crystal; case; method; remark; film-center-to-bulk ratio of out-of-plane polarization [%]
(001)-oriented tetragonal PbTiO3 film (P4mm) sandwiched between shorted oxygen-terminated IrO2(110) electrodes; 11 cation planes thick, ending in PbO, rutile IrO2 strained to fit the film, single domain; r²SCAN+rVV10; "not checked against measurements; an electrode reconstructed; an interface reacted"; 93
short-circuited Ru(0001)/wurtzite Al0.67Sc0.33N(0001)/Ru(0001) capacitor; 8 cation planes thick, ordered alloy with zigzag chains of the rarer cation, hcp Ru strained to fit the film, abrupt single-domain model, with 2/3 N added for each outermost cation at its top interface, polarized toward the top interface; r²SCAN+rVV10; not checked against measurements; 103
orthorhombic (Pca2_1) Hf0.5Zr0.5O2(111) ferroelectric capacitor with Ru(0001) electrodes at zero bias; 6 cation monolayers, chemically ordered alloy, epitaxially strained hcp Ru, ideal abrupt monodomain, nonpolar reference cubic fluorite, Al substituted for the electrode metal in the plane next to the film at the top interface, P pointing toward the bottom, away from the top interface; r²SCAN+rVV10; not checked against measurements; 130
short-circuited RuO2(100)/Hf0.5Zr0.5O2(001)/RuO2(100) capacitor with a polar Pca2_1 film and O-terminated electrodes; 8 cation planes thick, ordered alloy, rutile RuO2 strained to fit the film, abrupt single-domain model, polarization counted from cubic fluorite, with 1/2 N added for each outermost cation at its top interface, polarized toward the top interface; r²SCAN+rVV10; not checked against measurements; 96
polar orthorhombic Hf0.5Zr0.5O2(001) thin film (space group Pca2_1) with silicon-terminated CoSi2(001) top and bottom electrodes shorted together; 8 cation planes thick, ordered alloy, fluorite-type CoSi2 strained to fit the film, abrupt single-domain model, polarization counted from cubic fluorite, with 1/2 O added for each outermost cation at its top interface, polarized toward the top interface; r²SCAN+rVV10; "not checked against measurements; the electrode is strained by up to 5.1%"; 93
wurtzite-structured Al0.86B0.14N(0001) thin film with nitrogen-terminated MoN(0001) top and bottom electrodes shorted together; 8 cation layers, cation-ordered alloy with the minority species in zigzag chains, NiAs-structured MoN strained into lattice match with the film, sharp-interface monodomain model; r²SCAN+rVV10; "not checked against measurements; the electrode is strained by up to 6.4%; an electrode reconstructed"; 97
shorted MIM capacitor with a wurtzite Al0.67Sc0.33N(0001) dielectric and Mo(110) electrodes; 8 cation planes thick, ordered alloy with zigzag chains of the rarer cation, bcc Mo strained to fit the film, abrupt single-domain model, with 1/3 H added for each outermost cation at its top interface, polarized away from the top interface; r²SCAN+rVV10; not checked against measurements; 102
shorted thin-film capacitor of wurtzite-structured Al0.67Sc0.33N(0001) with Ti-terminated TiN(111) as top and bottom electrodes; 8 cation planes thick, ordered alloy with zigzag chains of the rarer cation, rock-salt TiN strained to fit the film, single domain, with 1/3 F added for each outermost cation at its top interface, polarized away from the top interface; r²SCAN+rVV10; "not checked against measurements; the electrode is strained by up to 5.6%; an interface reacted; a band edge is near the Fermi level in r2SCAN+rVV10, so carriers may spill into the film"; 106
orthorhombic (Pca2_1) Hf0.5Zr0.5O2(001) ferroelectric capacitor with Mo(110) electrodes at zero bias; 8 cation planes thick, ordered alloy, bcc Mo strained to fit the film, abrupt single-domain model, polarization counted from cubic fluorite, with Mg in place of all the outermost cations and 1 O removed for each outermost cation at its top interface, polarized toward the top interface; r²SCAN+rVV10; "not checked against measurements; the film became distorted at an interface"; 110